Computed values

HSE06 ΔSCF on r2SCAN+rVV10 geometries predicts that a Si atom (in C3H9Si; bonded to 3 C, and to O of the surface) of the adsorbed product of the step O-H* + SiMe3(NMe2) → O-SiMe3* + HNMe2 on hydroxylated (010) face of beta-Ga2O3 bearing 5.8 terminal and 5.8 bridging OH groups per square nanometer (coverage 0.73 per nm²) (remark: not checked against measurements; the product may have lower forms) has a core-level Si 2p3/2 binding-energy shift (relative to Si bonded to N and 3 C in gaseous SiMe3(NMe2)) of -0.40 eV. DFT (r2SCAN) predicts that Ni migration by the vacancy mechanism in Mo2C (Pbcn) (on Mo's site, paired with a vacancy of Mo, axes a < c < b) (remark: not checked against measurements; a lower path may be missing; activation energies built on it missed their lab check) has a migration barrier (along [001]) of 2.82 eV, a upper bound on the migration barrier (within the (010) plane) of 2.84 eV, a upper bound on the migration barrier (in all three dimensions) of 2.92 eV and a top of the highest hop in which the guest moves (above the lowest guest-vacancy pair) of 1.68 eV.